Computed values

| compound | system | functional | remark | result |
|---|---|---|---|---|
| bare MgO(100) | N atom (bonded to 2 C and Zr, and to Mg of the surface; one of 3 alike) of intact adsorbed ZrCp(NMe2)3, coverage 0.71 per nm² | PBEsol ΔSCF on r²SCAN+rVV10 geometries | not checked against measurements; a bond of the surface opens | N 1s CLS w.r.t. N coordinated to 2 C and 1 Zr in the free CpZr(NMe2)3 molecule -0.62 eV |
| amorphous InGaZnO4 with a low mass density of 4.75 g cm⁻³ | Ga atom (neighbours O at 1.80, 1.80, 1.86 and 1.97 Å; nearest metal Zn at 2.96 Å; 2.42 Å from the defect) at interstitial H (charge +1; as a hydroxyl; nearest metals Ga at 2.4 Å, In at 2.6 Å, Zn at 2.8 Å, Ga at 3.2 Å and Zn at 3.3 Å) | HSE06 ΔSCF on r²SCAN geometries | not checked against measurements; a learned potential made the glass; without the cell's charged background, about 0.2 eV higher per unit of positive charge | core-electron binding energy shift ΔCEBE of Ga 2p from the Ga mean in the defect-free film 0.34 eV |
| beta-silicon carbide | Ta_{i} | HSE06 hybrid DFT | - | r_min(Ta–C), charge state q = +5 1.96 Å; r_min(Ta–C), charge state q = +4 1.96 Å; r_min(Ta–C), charge state q = +3 1.87 Å; r_min(Ta–C), charge state q = +2 1.91 Å; r_min(Ta–C), charge state q = +1 1.89 Å; r_min(Ta–C), charge state q = 0 1.89 Å |
| gaseous PhCN | name: benzonitrile | binary-encounter-Bethe (BEB) theory on Hartree-Fock orbitals with an ωB97M-V threshold | not checked against measurements | Maxwellian electron-impact ionization rate coefficient at Te = 2 eV 3.2e-16 m³/s; Maxwellian electron-impact ionization rate coefficient at Te = 3 eV 2.6e-15 m³/s; Maxwellian electron-impact ionization rate coefficient at Te = 5 eV 1.7e-14 m³/s; Maxwellian electron-impact ionization rate coefficient at Te = 10 eV 9.2e-14 m³/s |